single C-for-Mo substitution 4.1 Å under the terminating Si plane of Mo$_3$Si(110), C displaced from the lattice site after relaxation by rev-vdW-DF2 -> z(C) − z(top atoms of clean surface) -3.92 Å, C displacement from the ideal lattice site 1.02 Å, C–Si NN distance 2.03 Å, C–Mo NN distance 2.20 Å, net charge on carbon (Bader partitioning) -1.41 e, largest atomic displacement in the host lattice 0.60 Å